First-principles data

MnAu6Zn intermetallic in P2_1/m / r2SCAN / largest site-resolved magnetic moment: 4.30 Bohr magnetons / saturation magnetisation μ_0M_s: 0.38 T / absolute spin polarisation at the Fermi level: 0.00 % / energetic preference for ferromagnetism over the lowest-lying alternative ordering: 5 meV per magnetic atom
ScTi2Mn intermetallic in I4/mmm / r2SCAN / largest site-resolved magnetic moment: 3.80 Bohr magnetons / saturation magnetisation μ_0M_s: 0.01 T / absolute spin polarisation at the Fermi level: 0.00 %
InTiWN2 in P3m1 / r2SCAN (remark: the magnetic order is undecided) / largest site-resolved magnetic moment: 0.21 Bohr magnetons / saturation magnetisation μ_0M_s: 0.00 T / absolute spin polarisation at the Fermi level: 0.00 % / energetic preference for ferromagnetism over the lowest-lying alternative ordering: -2 meV per magnetic atom
Ge2RuO6 in P-31m / r2SCAN (remark: the magnetic order is undecided) / largest site-resolved magnetic moment: 1.12 Bohr magnetons / saturation magnetisation μ_0M_s: 0.00 T / absolute spin polarisation at the Fermi level: 0.00 %